Simulation summary

Task: estimate the r2SCAN result for the point defect Se(S)[0] in Cd3ZnS3Se (R3m) (supercell size: 32 atoms).
Answer: average nearest-neighbor outward relaxation at the defect site 0.087 Å and largest atomic shift in the host crystal 0.100 Å

Q: What does LDA give for the point defect Pb(Bi) in BiTaS4 (P-6m2) (1 of 4 replaced)?
A: The D(E) averaged from about 0.4 eV below to about 0.4 eV above EF is 0.656 states/eV per atom.